DFT results

We ran r2SCAN+rVV10 on the reaction CH4(g) → CH3* + H* (dissociative adsorption; CH3 goes to the In rest atom and H to the In adatom) at an adatom and the nearest rest atom (bare In and bare In) on clean InN(0001) with a 2×2 In-adatom reconstruction (1.30 nm² simulation cell) (remark: its electronic state is in doubt; the path was followed in a higher electronic state) and found that its C-In internuclear distance across the new bond in the optimized product structure is 2.18 angstrom and its H-In internuclear distance across the new bond in the optimized product structure is 2.04 angstrom.